We ran HSE06 on r2SCAN geometries on an In atom (neighbours O at 2.15, 2.16, 2.21, 2.22, 2.26 and 2.31 Å; nearest metal Zn at 2.98 Å; 5.68 Å from the defect) at an O vacancy holding one H (charge 0; as H on metal; the missing O was bonded to 1 In and 3 Zn; nearest metals Zn at 1.9 Å, Zn at 2.2 Å, Zn at 2.2 Å, In at 2.7 Å and Zn at 3.1 Å) in indium zinc oxide (amorphous, 1 In per 5 Zn) (remark: not checked against measurements; a learned potential made the glass; it may ionize in a larger cell; this method's Ga and In couplings were 30 to 70% too small in two measured radicals; the isotropic part lacks core polarization; this form is never the stable one in HSE06) and found that its A_iso(¹¹⁵In) is 54.7 MHz, its ¹¹⁵In HFCC (smallest-magnitude principal component) is 54.5 MHz, its second-strongest principal hyperfine coupling to the indium-115 nucleus is 54.6 MHz and its principal ¹¹⁵In hyperfine coupling constant of greatest magnitude is 55.0 MHz.
When a nearest-neighbor Sn_Si–Cr_i pair in silicon (charge +1, spin 5/2, about C2v symmetry, nucleus: Si with 4 Si at 2.35 to 2.42 Å and 1 Cr at 2.74 Å, 2.74 Å from the atom with the most spin) is calculated with DD-PBE0 on HSE06 geometries (remark: the isotropic part lacks core polarization), the isotropic HFCC of ²⁹Si is 2.58 MHz and the anisotropic ²⁹Si hyperfine constant b (A∥ = a + 2b) is -1.56 MHz.
We ran r2SCAN+rVV10 on the band of the antisymmetric Si-Cl stretch of Cl bonded to Si (2 modes per cell) at the reacting site after the step O-SiMe3* + SiCl4 → O-SiCl3* + SiMe3Cl (earlier: SiMe3(NMe2) binds at O-H and loses NMe2 as HNMe2) on α-cristobalite SiO2(101) with 4.9 single silanols per nm² (1.6 nm² cell) (remark: such values missed their lab check in r2SCAN+rVV10; the product may have lower forms) and found that its ω_harm (intensity-weighted mean) is 610 1/cm and its harmonic wavenumber with deuterium substituted for hydrogen is 600 1/cm.
We ran RPBE on rescaled r2SCAN geometries on a free-standing 0.78 nm thick (111) film of OsAl (Pm-3m) (9 atomic layers, both faces Al-terminated) and found that its density of states at the Fermi level is 0.980 states/(eV atom).